At the HSE level, the Zn_Si defect in β-silicon nitride (lowest formation energy configuration for each q) (remark: not checked against measurements) shows a V_rel (q = 0) of 9.2 Å^3.

At the r²SCAN level, the (Vac_Si–Se_Si) defect complex in 4H-silicon carbide (space group P6_3mc) (in the lowest-lying minimum on its diffusion path) (remark: a rival form or path lies close; not checked against measurements) shows an Ω_rel for q = +1 with EF at the valence-band maximum of -5.0 Å^3 and a relaxation volume of the defect with charge +1, electron chemical potential at the CBM of -4.7 Å^3.

According to HSE, the O_N defect in disilicon dinitride oxide (space group Cmc2_1) (lowest formation energy configuration for each q) (remark: not checked against measurements) has an Ω_rel for q = -1 with EF at the valence-band maximum of 1.4 Å^3, a relaxation volume of the defect with charge -1, electron chemical potential at the CBM of -7.9 Å^3, a dE_f/dε_∥ ((001) biaxial strain, tension positive, charge state -1, EF = E_VBM) of -130 meV/% and a dE^f/dε under [100] uniaxial tension, charge state -1, EF = EV of -48 meV/%.

At the HSE level, the Cu_In defect in indium phosphide (lowest formation energy configuration for each q) shows an Ω_rel for q = -1 with EF at the valence-band maximum of -16.5 Å^3, a relaxation volume of the defect with charge -1, electron chemical potential at the CBM of -30.7 Å^3, a lower bound over defect orientations of the formation energy change per unit tensile biaxial strain in the (001) plane, charge -1, Fermi level at VBM of 9 meV/%, a largest (most positive) strain derivative of the formation energy among defect orientations, (001) biaxial tension, charge state -1, Fermi level at the valence band maximum of 95 meV/%, a strain derivative of the defect formation energy for uniaxial stress along [110] (tensile strain positive), charge state -1, EF at the VBM, minimum over defect orientations of 4 meV/% and a maximum strain derivative of the defect formation energy over orientations, uniaxial tension along [110], charge state -1, Fermi level at the VBM of 47 meV/%.

According to HSE, the (Vac_As–N_As) defect complex in gallium arsenide (lowest formation energy configuration for each q) has an Ω_rel for q = +1 with EF at the valence-band maximum of -36.2 Å^3, a relaxation volume of the defect with charge +1, electron chemical potential at the CBM of -17.3 Å^3, a lower bound over defect orientations of the formation energy change per unit tensile biaxial strain in the (001) plane, charge +1, Fermi level at VBM of 113 meV/%, a largest (most positive) strain derivative of the formation energy among defect orientations, (001) biaxial tension, charge state +1, Fermi level at the valence band maximum of 262 meV/%, a strain derivative of the defect formation energy for uniaxial stress along [110] (tensile strain positive), charge state +1, EF at the VBM, minimum over defect orientations of 27 meV/% and a maximum strain derivative of the defect formation energy over orientations, uniaxial tension along [110], charge state +1, Fermi level at the VBM of 188 meV/%.

According to r²SCAN, the (H_i–Zr_Al) defect complex in aluminum nitride (lowest formation energy configuration for each q) (remark: not checked against measurements) has a V_rel (q = 0) of 11.6 Å^3, a formation energy sensitivity to equibiaxial tensile strain in the (001) plane for the defect with charge 0, ∂E_form/∂ε of -244 meV/%, a dE_f/dε for uniaxial stress ∥ [100] (ε > 0 in tension, q = 0, min. over orientations) of -100 meV/% and a strain derivative of the defect formation energy for uniaxial stress along [100] (tensile strain positive), charge state 0, maximum over defect orientations of -60 meV/%.

According to GGA-PBEsol, the Pt_Ni defect in MnP-type nickel monosilicide (remark: not checked against measurements) has a relaxation volume ΔV_rel of 7.0 Å^3, a formation energy sensitivity to equibiaxial tensile strain in the (001) plane, ∂E_form/∂ε of -78 meV/% and a strain coefficient of the formation energy for uniaxial stress along [100], tension positive of -29 meV/%.

According to r²SCAN, the S_i defect in hafnium oxide (space group Pca2_1) (in the lowest-lying minimum on its diffusion path) (remark: a rival form or path lies close; not checked against measurements) has an Ω_rel for q = +2 with EF at the valence-band maximum of 14.4 Å^3 and a relaxation volume of the defect with charge +2, electron chemical potential at the CBM of 17.9 Å^3.

At the RPBE level, the O_i defect in cubic tantalum carbide (in the lowest-lying minimum on its diffusion path) (remark: not checked against measurements) shows a relaxation volume ΔV_rel of 11.6 Å^3.

According to r²SCAN, the Cr_Ir defect in iridium (space group Fm-3m) (remark: it's magnetic in only some functionals) has a relaxation volume in a 216-site supercell of -1.7 Å^3, a distance from the point-defect atom to the closest iridium atom of 2.70 Å, a net atomic charge of the Cr defect atom from Bader analysis of 1.13 e and an on-site magnetic moment of the Cr point defect, component along the net moment of the supercell of 2.21 Bohr magnetons.

At the r²SCAN level, the (F_i–C_i) defect complex in silicon (lowest formation energy configuration for each q) shows an Ω_rel for q = -1 with EF at the valence-band maximum of 14.1 Å^3, a relaxation volume of the defect with charge -1, electron chemical potential at the CBM of 16.9 Å^3, a lower bound over defect orientations of the formation energy change per unit tensile biaxial strain in the (001) plane, charge -1, Fermi level at VBM of -195 meV/%, a largest (most positive) strain derivative of the formation energy among defect orientations, (001) biaxial tension, charge state -1, Fermi level at the valence band maximum of 68 meV/%, a strain derivative of the defect formation energy for uniaxial stress along [110] (tensile strain positive), charge state -1, EF at the VBM, minimum over defect orientations of -119 meV/% and a maximum strain derivative of the defect formation energy over orientations, uniaxial tension along [110], charge state -1, Fermi level at the VBM of 69 meV/%.

According to r²SCAN, the (H_i–Vac_P) defect complex in gallium phosphide (lowest formation energy configuration for each q) (remark: not checked against measurements) has an Ω_rel for q = +2 with EF at the valence-band maximum of 10.0 Å^3, a relaxation volume of the defect with charge +2, electron chemical potential at the CBM of 3.9 Å^3, a dE_f/dε_∥ ((001) biaxial strain, tension positive, charge state +2, EF = E_VBM) of -63 meV/%, a strain derivative of the defect formation energy for uniaxial stress along [110] (tensile strain positive), charge state +2, EF at the VBM, minimum over defect orientations of -37 meV/% and a maximum strain derivative of the defect formation energy over orientations, uniaxial tension along [110], charge state +2, Fermi level at the VBM of -25 meV/%.

At the GGA-PBEsol level, the H_i defect in cadmium telluride (in the lowest-lying minimum on its diffusion path) (remark: not checked against measurements) shows an Ω_rel for q = +1 with EF at the valence-band maximum of 20.6 Å^3 and a relaxation volume of the defect with charge +1, electron chemical potential at the CBM of 31.9 Å^3.

At the GGA-PBEsol level, F on O's site next to a vacancy of O in bixbyite In2O3 (space group Ia-3) (in the lowest form on its migration path) (remark: the pair may not be bound; a rival form or path lies close; not checked against measurements) shows an Ω_rel for q = +3 with EF at the valence-band maximum of 7.7 Å^3 and a relaxation volume of the defect with charge +3, electron chemical potential at the CBM of 23.6 Å^3.

According to r2SCAN (VASP), Nb on Ru's site at the intrinsic stacking fault on (111) in Ru (space group Fm-3m) has a V_rel (far from the fault) of 4.4 Å^3.

According to RPBE, the (Vac_Ag–Au_Ag) defect complex in silver (in the lowest-lying minimum on its diffusion path) (remark: a rival form or path lies close; the same calculation in PBEsol missed its lab check) has a relaxation volume ΔV_rel of -5.3 Å^3.